Compound & Space group & Case & Functional & Remark & Result & expt. \\
\hline
BaMnAsCl & No. 8 & biaxially strained by +3.6% in the (001) plane & hybrid DFT (HSE06) & - & maximum site-projected spin moment 4.453 μB & - \\
HgMnS2 & No. 156 & same cell size and shape as CdMnS2 & DFT-PBEsol & - & maximum site-projected spin moment 4.312 μB & - \\
EuGa3Al & I4mm & +1.6% uniaxial strain along [001] & DFT-PBE & - & maximum site-projected spin moment 6.560 μB; strain energy 1.230 meV/atom; uniaxial stress (+ tensile, − compressive) 1.303 GPa & - \\
AgCuMnO3 & No. 52 & - & PBE+U & - & maximum site-projected spin moment 3.970 μB & - \\
CrNbO4 & No. 119 & - & vdW-DF-C09 & - & maximum site-projected spin moment 2.608 μB & - \\
Ta3NbV4O20 & Pm & - & PBE+U & - & maximum site-projected spin moment 0.000 μB & - \\
Co3InSi6 & R-3m & - & DFT-PBE & - & maximum site-projected spin moment 0.000 μB & - \\
NiO & Fm-3m & - & PBE+U & not the ground state; doubtful & maximum site-projected spin moment 1.810 μB & ordered moment 1.81 μB (for Ni, neutron diffraction) \\